Calculated properties

Formula; Space group; System; Theory; Remark; Result
P42/nmc tetragonal HfO₂, Nd on 18.8% of cation sites, compensating O vacancies on 4.69% of O sites; -; stress-free, one quasi-random Hf26Nd6O61 cell; r2SCAN+rVV10; "this method missed its lab check; the tetragonal cell is distorted, and is tetragonal only on average; nearer to cubic than to tetragonal"; "average low-frequency dielectric constant at constant strain 29.1; lowest principal static κ at fixed strain 25.7; median principal value of the static relative permittivity tensor, constant strain 27.6; largest principal static εr at constant strain 34.0"
bare (110) face of tungsten; -; "reaction Hf(NMe2)4 → Hf(NMe2)3* + NMe2* (Hf(NMe2)4 = tetrakis(dimethylamido)hafnium) at a full inhibitor layer of p-toluidine (bound by toluidine → C7H8N* + ½ H2; 2.0 per nm²), 1.48 nm² cell, gas at 10 Pa"; transition-state theory on optB88-vdW//r2SCAN+rVV10; "not checked against measurements; an unconfirmed saddle; the inhibitors move aside, over an unknown barrier; with estimated vibrations"; log10 of the forward rate constant from the adsorbed state (s⁻¹) at 250 °C -12.3
beta-Si3N4; P63/m; P on Si's site next to a vacancy of N, charge -3, spin 1/2, on the N site with 3 Si at a mean 1.74 Å, about Cs symmetry, nucleus: Si with 3 N at 1.75 to 1.77 Å and 1 P at 2.16 Å, 2.16 Å from the atom with the most spin, mean of 2 alike; DD-PBE0 on HSE06 geometries; "its atoms moved far from the named sites; the isotropic part lacks core polarization"; "²⁹Si isotropic hyperfine coupling constant 5.08 MHz; ²⁹Si anisotropic HFCC A_aniso (A∥ = A_iso + 2A_aniso) -3.92 MHz"
silicon-I; -; Ge_Si-Liᵢ, charge +1, atom: Li with 1 Ge at 2.44 Å and 9 Si at 2.45 to 2.76 Å, part of the defect; r2SCAN ΔSCF; "such values missed their lab check, which had only other elements; one k-point can split like atoms by about 0.3 eV"; "Li 1s XPS chemical shift vs. interstitial Li (q = +1) 0.04 eV; Li 1s BE shift due to initial-state effects, relative to the Li_i defect at q = +1 0.01 eV; final-state screening term in ΔEB(Li 1s) relative to Li_i(q = +1) 0.03 eV"
Si(001)-(2×1) with spectator H adatoms and a single C atom buried directly below the reaction site; -; reaction Cl* + H* → HCl(g) (recombinative desorption) at the two atoms of one dimer (Si-Cl and Si-H), 2.36 nm² cell; r2SCAN+rVV10; not checked against measurements; "reaction energy to the separated products 3.16 eV; energy change of reaction up to the adsorbed products 2.87 eV; desorption energy of the gas-phase product 0.29 eV"
reaction Me-amd* → CH3NC(CH3)NCH2* + H* on Al-terminated θ-CuAl2(001); -; Me-amd: N,N'-dimethylacetamidinate; RPBE//rev-vdW-DF2; not checked against measurements; reaction energy for separately adsorbed reactants and products 0.39 eV
Sb-for-Si substitution at an undercoordinated Si site (three Si–N back bonds, one dangling bond) near the interface in SiO₂-capped Si₃N₄; -; 2.0 Å into the amorphous Si3N4 from interface 1; HSE06; "one site in one model; not checked against measurements"; passivation reaction energy (negative if exothermic) exchanging atoms with rhombohedral Sb and Si (Fermi level at mid-gap of amorphous Si3N4) 1.03 eV
breaking of the Ge-O bond in a cluster model of GeO₂, GeF₃-OGe(OH)₃, on reaction with HF₂⁻ in the aqueous phase; -; 3 further explicit waters, etchant at 1 mol/L, associative path; PBE0-D3(BJ)/SMD//B3LYP-D4; this method missed its lab check; "overall free-energy barrier ΔG‡ (25 °C, largest climb from the reactants or any earlier minimum, even an off-pathway one) 43.0 kJ/mol; decadic logarithm of the Eyring–Polanyi rate per bond in s⁻¹ at 25 °C with etchant at 1 mol dm⁻³ 5.3"
fluorinated rutile SnO2(110), with 4.7 terminal F and 4.7 bridging F per nm²; -; "surface O atom (bonded to 3 Sn; 2.0 Å below the surface's top heavy atom; one of 12 alike)"; r2SCAN on r2SCAN+rVV10 geometries; -; "Bader charge on O in the ground state -1.27 e; q_Bader(O) with the core hole (hole charge included) -0.78 e"
amorphous In-Ga-Zn oxide (In:Ga:Zn = 1:1:2); -; O atom (bonded to 2 Ga and 1 Zn at 1.82 to 1.92 Å), defect-free, quenched sample 2; r2SCAN with semicore states; "such values missed their lab check; a learned potential made the glass"; ¹⁷O quadrupole coupling constant (C_Q) 5.39 MHz
an isolated pair of neutral N and Mn atoms; -; lowest electronic state found, relative to the separate atoms; scalar-relativistic LDA; not checked against measurements; "interaction energy at a separation of 0.125 Å 8670.8 eV; interaction energy at a separation of 0.15 Å 6317.3 eV; interaction energy at a separation of 0.2 Å 3618.7 eV; interaction energy at a separation of 0.25 Å 2230.9 eV; interaction energy at a separation of 0.3 Å 1464.8 eV; interaction energy at a separation of 0.35 Å 1014.1 eV"
aqueous cleavage of the Si-C bond of Si(OH)3-C≡CH (a cluster model of a low-k film, as made or after a plasma) by F⁻; -; 3 further explicit waters, etchant at 1 mol/L, associative path; DLPNO-CCSD(T)/CBS//B3LYP-D4 plus ωB97M-V/SMD solvation; "this method missed its lab check; B3LYP-D4 and ωB97M-V disagree, so the saddle may be misplaced"; "Gibbs energy of activation at 25 °C taken as the largest increase from the reactants or any preceding minimum 53.5 kJ/mol; decadic logarithm of the Eyring–Polanyi rate per bond in s⁻¹ at 25 °C with etchant at 1 mol dm⁻³ 3.4"
beta-gallium oxide; -; Al_Ga-F_O, charge +1, on the Ga site with 6 O at 1.94 to 2.07 Å and the O site with 3 Ga at 1.84 to 1.94 Å; r2SCAN; such values missed their lab check, which had only other elements; "Ga 2p initial-state CLS (binding-energy scale, perfect-crystal reference) of one atom at a distance of 2.6 Å from the defect centre 0.80 eV; Ga 2p initial-state CLS (binding-energy scale, perfect-crystal reference) of one atom at a distance of 2.7 Å from the defect centre 0.96 eV; Ga 2p initial-state CLS (binding-energy scale, perfect-crystal reference) of one atom at a distance of 3.7 Å from the defect centre 0.32 eV; Ga 2p initial-state CLS (binding-energy scale, perfect-crystal reference) of one atom at a distance of 3.8 Å from the defect centre 0.35 eV"
reduced-density amorphous InGaZnO₄ (ρ = 5.24 g cm⁻³); -; "O atom (bonded to 2 Ga and 1 Zn; 3.71 Å from the defect) at interstitial H (charge +1; as a hydroxyl; nearest metals Ga at 2.5 Å, Zn at 2.5 Å, Zn at 2.9 Å, In at 3.1 Å and In at 3.4 Å)"; r2SCAN; "such values missed their lab check; a learned potential made the glass"; "¹⁷O quadrupole coupling constant (C_Q) 3.73 MHz; asymmetry ηQ of the quadrupole coupling tensor 0.55"
the gas-phase reaction Li(OMe) → LiH + HCHO; -; -; transition-state theory on ωB97M(2)//PBE0-D3(BJ); "not checked against measurements; the saddle lies below the separated products"; "log10 of the high-pressure-limit rate constant in s⁻¹ at 200 °C -7.6; log10 of the high-pressure-limit rate constant in s⁻¹ at 300 °C -3.2; log10 of the high-pressure-limit rate constant in s⁻¹ at 400 °C -0.2"
gas-phase DEA pathway of SiH(NH₂)₂ with SiH(NH₂)⁻ as the ionic fragment and NH₂ as the neutral fragment; -; -; PBE0-D3(BJ)//ωB97X-D3(BJ); not checked against measurements; thermochemical reaction threshold ΔE(0 K) 2.80 eV
an isolated pair of neutral Mg and Cs atoms; -; lowest electronic state found, relative to the separate atoms; scalar-relativistic Hartree-Fock; not checked against measurements; "interaction energy at a separation of 0.5 Å 1253.4 eV; interaction energy at a separation of 0.6 Å 751.5 eV; interaction energy at a separation of 0.7 Å 465.7 eV; interaction energy at a separation of 0.8 Å 291.4 eV; interaction energy at a separation of 0.9 Å 188.8 eV; interaction energy at a separation of 1 Å 128.3 eV"
La7Ir3; P63mc; r2SCAN structure; HSE06; -; "ballistic-limit conductance per cross-sectional area, current crossing the (0001) plane 0.296 ×10¹⁵ S/m²; ballistic-limit conductance per cross-sectional area, current crossing the (101̄0) plane 0.227 ×10¹⁵ S/m²; ballistic-limit conductance per cross-sectional area, current crossing the (112̄0) plane 0.228 ×10¹⁵ S/m²; ballistic-limit conductance per cross-sectional area, current crossing the (101̄1) plane 0.282 ×10¹⁵ S/m²"
the gas-phase reaction Ge(iBu)4 → Ge(iBu)3 + iBu; -; -; a collision-limit estimate on r2SCAN-D4//PBE0-D3(BJ); not checked against measurements; "log10 of the upper-bound first-order rate constant (s⁻¹) in the high-pressure limit at 200 °C -10.2; log10 of the upper-bound first-order rate constant (s⁻¹) in the high-pressure limit at 300 °C -4.5; log10 of the upper-bound first-order rate constant (s⁻¹) in the high-pressure limit at 400 °C -0.5"
amorphous In-Ga-Zn oxide (In:Ga:Zn = 2:1:2); -; "O atom (bonded to 3 In; 3.08 Å from the defect) at an O vacancy holding one H (charge -1; as H on metal; the missing O was bonded to 3 In and 1 Ga; nearest metals Ga at 1.6 Å, In at 2.2 Å, In at 2.4 Å, In at 2.5 Å and Ga at 3.4 Å)"; LAK on r2SCAN geometries; "such values missed their lab check; a learned potential made the glass; it may ionize in a larger cell; metals trap two of the electrons, and in HSE06 such forms are almost never as stable as charge +1; includes a lasting rearrangement of the glass"; ¹⁷O quadrupole coupling constant (C_Q) 4.77 MHz
ruthenium; No. 194; in compression along [0001], other stresses relaxed; r2SCAN; -; "lateral strain ε_lat normal to the plane containing the load axis and [21̄1̄0] at 0.8% longitudinal compressive strain 0.2 %; lateral strain ε_lat normal to the plane containing the load axis and [21̄1̄0] at 2% longitudinal compressive strain 0.5 %; lateral strain ε_lat normal to the plane containing the load axis and [21̄1̄0] at 4% longitudinal compressive strain 1.1 %; lateral strain ε_lat normal to the plane containing the load axis and [21̄1̄0] at 6% longitudinal compressive strain 1.8 %; lateral strain ε_lat normal to the plane containing the load axis and [21̄1̄0] at 8% longitudinal compressive strain 2.7 %; lateral strain ε_lat normal to the plane containing the load axis and [21̄1̄0] at 10% longitudinal compressive strain 3.8 %"
bare TiN(100) versus amorphous SiO2 with 4.1 OH per nm²; -; "initial uptake of WCl5 after the inhibitor acetylacetone (enol) (100 Pa; a layer with a one-molecule gap in each cell wherever it stays), precursor at 10 Pa"; transition-state theory on rev-vdW-DF2//r2SCAN+rVV10 (no better than guessing on published processes); "this method missed its lab check on sticking probabilities; first steps on ideal surfaces, not a film's selectivity; one patch of a glass that a learned potential made; the slab has a lower form; this approach missed its lab check on selectivity; uptake on TiN(100) may be too high"; "log10 of the uptake rate ratio, TiN(100) versus SiO₂, 250 °C 1.3; log10 of the uptake rate ratio, TiN(100) versus SiO₂, 400 °C 2.0; log10 of the uptake rate ratio, TiN(100) versus SiO₂, 550 °C 2.3"
2H-tungsten diselenide; -; Ir_W defect, with the pure elements as reservoirs; r2SCAN+rVV10 with HSE06 band edges; not checked against measurements; "defect formation energy with EF halfway between the VBM and CBM 3.28 eV; lowest-formation-energy charge state at midgap 0.00 e"
reaction Ni(Me-amd)* + H* → Ni* + HMe-amd* on Ni/Si-terminated NiSi(111); -; HMe-amd: N,N'-dimethylacetamidine, Me-amd: N,N'-dimethylacetamidinate; harmonic transition-state theory on optB88-vdW//rev-vdW-DF2; "the same calculation in rev-vdW-DF2 missed its lab check on barriers; the saddle is only one stage's, and another may be higher; DFT didn't follow the whole path"; "log10(kf/s⁻¹) at 200 °C, per site at unit coverages -3.4; log10(kf/s⁻¹) at 300 °C, per site at unit coverages -0.5; log10(kf/s⁻¹) at 400 °C, per site at unit coverages 1.5; log10(k_rev/s⁻¹) at 300 °C, per site at unit coverages 4.4"